{"formula": "bixbyite Ti2O3", "sg": "Ia-3", "experiment": "Ti2O3 (R-3c): band gap = 0.1 eV", "xc": "r²SCANh", "calculated bandgap energy [eV]": 0.76}
{"formula": "LaOsP", "sg": "P4/nmm", "xc": "r²SCAN+rVV10", "volume per atom [Å³/atom]": 21.6}
{"formula": "Hf2MoO6", "sg": "P-1", "xc": "r²SCAN+U, by a search for non-collinear orders", "net moment μ_net with unconstrained spin directions [μB per formula unit]": 2.00}
{"formula": "YMgIr", "sg": "Pnma", "xc": "r2SCAN", "mass per unit volume [g/cc]": 8.28, "energy relative to competing phases [meV/atom]": -43, "cohesive energy of the solid [eV/atom]": 5.03, "density of states at the Fermi energy [per eV per atom]": 0.41}
{"formula": "Si2O3F2", "sg": "R-3m", "xc": "r2SCAN", "net spin moment [μ_B/atom]": 0.00}
{"formula": "Rb7Li5Cd3Mn2Fe2Se14", "sg": "Cm", "xc": "r²SCAN+rVV10", "net spin moment [μ_B/atom]": 0.00}
{"formula": "LaTh4N5", "sg": "I4/m", "xc": "r2SCAN", "formation enthalpy [eV/atom]": -1.71}
{"formula": "BaMg3Cd2Bi4", "sg": "P-3m1", "xc": "r²SCAN+rVV10", "elastic shear modulus [GPa]": 13, "elastic modulus [GPa]": 35}
{"formula": "FeCoIrPt", "sg": "P42/mmc", "xc": "r2SCAN", "formation enthalpy [eV/atom]": -0.16}
{"formula": "Sn2MoO7", "sg": "P1", "xc": "r²SCAN+rVV10", "formation enthalpy [eV/atom]": -1.99}
{"formula": "Ga2GeO5", "sg": "P-1", "xc": "r2SCAN", "formation enthalpy [eV/atom]": -1.97}
{"formula": "ordered Mg0.25Zn0.75S", "sg": "C2", "xc": "PBEsol", "elastic shear modulus [GPa]": 42, "elastic modulus [GPa]": 108}
{"formula": "HfTa2O7", "sg": "P21/c", "xc": "r²SCAN+rVV10", "formation enthalpy [eV/atom]": -3.33}
{"formula": "ZnGa2S4", "sg": "P-42m", "xc": "HSE06", "calculated bandgap energy [eV]": 3.18}
{"formula": "Gd2Ni2O5", "sg": "Pnnm", "xc": "r²SCAN+U", "mass per unit volume [g/cc]": 7.82, "energy relative to competing phases [meV/atom]": 133}
{"formula": "Fe3Co5NiGe3", "sg": "P3m1", "xc": "r2SCAN", "mass per unit volume [g/cc]": 8.74, "energy relative to competing phases [meV/atom]": 43, "cohesive energy of the solid [eV/atom]": 4.67, "density of states at the Fermi energy [per eV per atom]": 0.50}
{"formula": "Cs4Cu3AuTe14Se2", "sg": "P1", "xc": "r2SCAN", "clamped-ion permittivity ε_∞ computed with the r2SCAN functional": 13.77}
{"formula": "filled skutterudite NaFe4Sb12", "xc": "r2SCAN", "mass per unit volume [g/cc]": 7.23, "energy relative to competing phases [meV/atom]": 37, "cohesive energy of the solid [eV/atom]": 2.97, "density of states at the Fermi energy [per eV per atom]": 0.35}
{"formula": "ScAg3GaBi3", "sg": "Pmm2", "xc": "r²SCAN+rVV10", "net spin moment [μ_B/atom]": 0.00}
{"formula": "Ni3Pd5Te", "sg": "Amm2", "case": "double counting: fixed, bands: r2scan, kelvin: 600", "xc": "r²SCAN+DMFT at 600 K with a fixed double counting, paramagnetic", "DMFT spectral gap in the paramagnetic state [eV]": 0.0, "highest DMFT-calculated instantaneous local moment along the quantization axis [μB]": 1.04}
{"formula": "ZnPt3O4", "sg": "Cmmm", "xc": "r2SCAN", "formation enthalpy [eV/atom]": -0.70}
{"formula": "double perovskite Ca2CrOsO6", "xc": "r²SCAN+U", "maximum local magnetic moment [μB]": 2.30, "saturation magnetisation μ_0M_s [T]": 0.00, "energetic preference for ferromagnetism over the lowest-lying alternative ordering [meV per magnetic atom]": -144}
{"formula": "SrGdMnCrO6", "sg": "P21", "case": "(100) surface", "xc": "r²SCAN+U", "surface energy per unit area [J/m²]": 1.38}
{"formula": "La3TiO6", "sg": "P-1", "xc": "r²SCAN+U", "calculated bandgap energy [eV]": 0.93}